DFT results

[r2SCAN+rVV10+SOC] MnNi3S4 (P-43m), N substituting for S, 1 in 16: electronic DOS in a window of about ±0.4 eV centered on the Fermi energy = 0.569 states/eV per atom
[DFT-r2SCAN] ScPtIn2 (Cmcm): electronic DOS in a window of about ±0.4 eV centered on the Fermi energy = 0.413 states/eV per atom
[HISS] AgIn3Sn2S8 (R3m): electronic DOS in a window of about ±0.4 eV centered on the Fermi energy = 0.036 states/eV per atom
[DFT (LDA)] trigonal Sc6PdSi2 (P31m), V_Sc^{0} center (11-fold site), simulation box of 27 atoms: electronic DOS in a window of about ±0.4 eV centered on the Fermi energy = 1.193 states/eV per atom